DFT results

Crystal; Symmetry; Functional; Remark; Energy of mixing from LaLuO3 and LaScO3 in the P3m1 structure [meV/atom]
La2LuScO6; P3m1, #156; DFT-r2SCAN; doubtful: the cell and its end members may not have kept one structure; 4.140